Calculated properties

compound; symmetry; case; method; theoretical band gap Eg [eV]
MgLaCuP2(11-20) surface; P3m1, #156; 8.2 Å thick; hybrid DFT (HSE06); 1.41
V4N3(100) surface; I4/mmm, #139; 4.0 Å thick; hybrid DFT (HSE06); 0.00
Sn3As2S6; P-3, #147; -; hybrid DFT (HSE06); 0.93
Hf2ZrTi2S10; C2/m, #12; atomically thin sheet, 2-layer stack; DFT-LDA; 0.39
Ta2SnO6; C2/m, #12; -; hybrid DFT (HSE06); 3.32
RbLi2BiCl6; R-3, #148; -; HISS; 5.15
YSi2; -; (110) film, about 8 Å thick; DFT (r2SCAN); 0.00
Ti2InGa(110) surface; P4/mmm, #123; 8.1 Å thick; hybrid DFT (HSE06); 0.00
KScO2(11-20) surface; P63/mmc, #194; 4.8 Å thick; DFT-LDA; 2.12
Mg5Ag4Cu; P4/mmm, #123; -; hybrid DFT (HSE06); 0.00
Pb2HgF6; Immm, #71; -; HISS+SOC; 4.77
BaGeAs(11-20) surface; P-6m2, #187; 4.6 Å thick; DFT (PBEsol); 0.00